[r2SCAN+SOC] chalcopyrite zinc germanium arsenide (space group I-42d) (remark: The undoped crystal's own electrons and holes change the coefficient by 10 μV/K or more up to 10¹⁹ per cm³ at 900 K, and the second set's often at heavier doping and lower temperature too. Those values hang on the gap, and on giving electrons and holes the same relaxation time. r2SCAN usually makes a gap too narrow. HSE06 gives these bands a gap of 0.96 eV): conductivity-to-relaxation-time ratio (undoped, a direction, 300 K) = 2.3e-05 ×10¹⁸ per Ω m s, conductivity-to-relaxation-time ratio (undoped, a direction, 600 K) = 0.013 ×10¹⁸ per Ω m s, conductivity-to-relaxation-time ratio (undoped, a direction, 900 K) = 0.14 ×10¹⁸ per Ω m s, intrinsic σ/τ along c at room temperature = 2.6e-05 ×10¹⁸ per Ω m s, intrinsic σ/τ along c at 600 K = 0.014 ×10¹⁸ per Ω m s, intrinsic σ/τ along c at 900 K = 0.15 ×10¹⁸ per Ω m s
[HSE06+SOC] BiBa2O4 (space group P1): σ3/τ (undoped, 300 K) = 2.5e-07 ×10¹⁸ per Ω m s, σ3/τ (undoped, 600 K) = 0.00011 ×10¹⁸ per Ω m s, σ3/τ (undoped, 900 K) = 0.0010 ×10¹⁸ per Ω m s
[r2SCAN+SOC] AsS2 (space group C2): relaxation-time-normalized electrical conductivity of the undoped crystal along its most conductive axis at 900 K = 0.00012 ×10¹⁸ per Ω m s, second-largest eigenvalue of the σ/τ tensor at zero doping and 900 K = 0.00011 ×10¹⁸ per Ω m s, σ3/τ (undoped, 900 K) = 3.6e-05 ×10¹⁸ per Ω m s
[r2SCAN+SOC] Ag3YSe3 (space group R-3) (remark: The undoped crystal's own electrons and holes change the coefficient by 10 μV/K or more up to 10¹⁸ per cm³ at 900 K, and the second set's often at heavier doping and lower temperature too. Those values hang on the gap, and on giving electrons and holes the same relaxation time. r2SCAN usually makes a gap too narrow. HSE06 gives these bands a gap of 1.49 eV): conductivity-to-relaxation-time ratio (undoped, a direction, 600 K) = 0.00014 ×10¹⁸ per Ω m s, conductivity-to-relaxation-time ratio (undoped, a direction, 900 K) = 0.0080 ×10¹⁸ per Ω m s, intrinsic σ/τ along c at 600 K = 0.00024 ×10¹⁸ per Ω m s, intrinsic σ/τ along c at 900 K = 0.014 ×10¹⁸ per Ω m s